Calculated properties

formula, symmetry, system, theory, electron affinity [eV]
In₅NP₃As(112̄0) slab, R3m, 8.1 Å thick film, PBEsol, 4.41
potassium cuprate(III) (KCuO₂), -, "(100) thin film, thickness ~9 Å, Cs replacing the outermost K atoms", HISS, 1.84
K₂S₂O₅(0 1 0) slab, P2₁/m, 12.3 Å thick film, LDA, 2.52
ordered Rb₀.₅Li₀.₅Cl(1 0 0) slab, P4/nmm, 9.4 Å thick film, HSE06, 1.26